Computed values

Formula & System & Theory & Remark & Removal energy (at the easiest site found, with any ligands taken from the surface) [eV] \\
\hline
Si(110):H with one H on every top-layer Si atom, plus 3.2 adsorbed H per nm² & removal of one surface atom as SiH2(g), surface unit cell of 1.25 nm² & rev-vdW-DF2//r2SCAN+rVV10 & not checked against measurements; a rebuilt layer, which a real surface needn't reach; an upper bound & 2.74 \\
restructured clean m-HfO$_2$(001) after adsorption of 5.7 HBr molecules per nm² & removal of one surface atom as HfBr4(g), surface unit cell of 1.05 nm² & r2SCAN+rVV10 & not checked against measurements; a rebuilt layer, which a real surface needn't reach; an upper bound & 4.06 \\
initially unpassivated aluminum (100) surface with fluorine adsorbed to an areal density of 6.3 atoms/nm² & removal of one surface atom as AlF(g), surface unit cell of 1.27 nm² & rev-vdW-DF2//r2SCAN+rVV10 & not checked against measurements; a rebuilt layer, which a real surface needn't reach; an upper bound & 2.42 \\
initially bare monoclinic ZrO2(-111), after adsorbing 10.5 HF per nm² & removal of one surface atom as ZrF4(g), 1.33 nm² cell & rev-vdW-DF2//r2SCAN+rVV10 & not checked against measurements; a rebuilt layer, which a real surface needn't reach; an upper bound & 2.55 \\
initially unpassivated copper (111) surface with chlorine adsorbed to an areal density of 6.1 atoms/nm² & removal of one surface atom as CuCl(g), surface unit cell of 0.66 nm² & r2SCAN+rVV10 & not checked against measurements; an upper bound & 4.58 \\
initially bare cubic TaN(100), after adsorbing 15.6 Cl per nm² & removal of one surface atom as TaCl(g), 0.77 nm² cell & RPBE//r2SCAN+rVV10 & not checked against measurements; a rebuilt layer, which a real surface needn't reach; an upper bound; r2SCAN+rVV10's magnetism here may be an artefact; the slab may be too thin; the starting surface has a lower form & 6.44 \\
bixbyite-type In$_2$O$_3$(111) prefluorinated with 3.4 F/nm² in bridge sites, after uptake of 1.1 HF/nm² & removal of one surface atom as H2O(g), surface unit cell of 1.78 nm² & r2SCAN+rVV10 & not checked against measurements; a rebuilt layer, which a real surface needn't reach; an upper bound & 1.44 \\
InP(110) slab, initially bare, with H surface coverage of 5.4 atoms per square nanometre & removal of one surface atom as PH3(g), surface unit cell of 1.47 nm² & rev-vdW-DF2//r2SCAN+rVV10 & not checked against measurements; an upper bound & 1.04 \\
initially clean α-MoO$_3$(010) surface after adsorption of 1.5 HF molecules per nm² & removal of one surface atom as H2O(g), surface unit cell of 1.29 nm² & RPBE//r2SCAN+rVV10 & not checked against measurements; an upper bound; the slab may be too thin & 1.10 \\
AlN(10-10), with one NH2 on each top Al and one H on each top N, after replacing 6.5 NH2 per nm² by Cl & removal of one surface atom as AlCl3(g), surface unit cell of 0.93 nm² & HSE06//r2SCAN+rVV10 & not checked against measurements; an upper bound & 5.61 \\
NH$_2$/NH-bearing a-Si$_3$N$_4$ + 5.2 HCl(ads)/nm² in a rearranged geometry & removal of one surface atom as SiCl4(g), surface unit cell of 1.16 nm² & RPBE//r2SCAN+rVV10 & not checked against measurements; a rebuilt layer, which a real surface needn't reach; an upper bound; one patch of a glass that a learned potential made & 2.35 \\
amorphous InGaZnO$_4$ with 3.4 oxygen atoms per nm² of its clean surface exchanged for bromine at 2 Br per O & removal of one surface atom as GaBr3(g), surface unit cell of 1.16 nm² & r2SCAN+rVV10 & not checked against measurements; a rebuilt layer, which a real surface needn't reach; an upper bound; one patch of a glass that a learned potential made & 3.86 \\
initially unpassivated molybdenum (110) surface with sulfur adsorbed to an areal density of 14.3 atoms/nm² & removal of one surface atom as MoS(g), surface unit cell of 0.84 nm² & RPBE//r2SCAN+rVV10 & not checked against measurements; a rebuilt layer, which a real surface needn't reach; an upper bound & 5.04 \\
initially bare Si0.5Ge0.5(100), with buckled dimers (p(2×2)), after adsorbing 4.9 F per nm² & removal of one surface atom as SiF4(g), surface unit cell of 1.23 nm² & r2SCAN+rVV10 & not checked against measurements; a rebuilt layer, which a real surface needn't reach; an upper bound; one random arrangement of the alloy & 1.93 \\
restructured amorphous SiO$_2$ surface bearing OH groups following uptake of 2.8 HF per nm² & removal of one surface atom as H2O(g), surface unit cell of 1.45 nm² & r2SCAN+rVV10 & not checked against measurements; a rebuilt layer, which a real surface needn't reach; an upper bound; one patch of a glass that a learned potential made & 0.58 \\
Ge(111):H (one H per top Ge atom) after 4.8 nm⁻² of the H is displaced by I & removal of one surface atom as GeI4(g), surface unit cell of 1.25 nm² & r2SCAN+rVV10 & not checked against measurements; an upper bound & 5.78 \\
hydroxylated α-Al$_2$O$_3$(0001) (15.3 nm⁻² bridging OH) with 10.2 nm⁻² of the OH exchanged for Br & removal of one surface atom as AlBr3(g), surface unit cell of 1.37 nm² & HSE06//r2SCAN+rVV10 & not checked against measurements; a rebuilt layer, which a real surface needn't reach; an upper bound & 0.46 \\
rearranged form of bare C54-TiSi2(001), after adsorbing 11.5 Cl per nm² & removal of one surface atom as SiCl4(g), surface unit cell of 1.57 nm² & r2SCAN+rVV10 & not checked against measurements; a rebuilt layer, which a real surface needn't reach; an upper bound & 1.36 \\